Computed values

formula, space group, system, theory, remark, shortest distance from Mn to its first shell of neighbours [Å], longest distance from Mn to its first shell of neighbours [Å]
CoGeMnSi, "P2₁, no. 4", "(001) in-plane biaxial strain of +2%, no out-of-plane cell relaxation", PBEsol, doubtful, 2.341, 2.906
Fe₅Mn, "P2/m, no. 10", -, PBEsol, -, 2.401, 2.411
B₈CoMn, "P2/m, no. 10", -, PBE, -, 2.011, 2.266
Mn2IrCo, C2/m, -, PBEsol, not the ground state, 2.373, 2.647
Fe₃MnNi₄, "P2/m, no. 10", -, PBEsol, -, 2.462, 2.487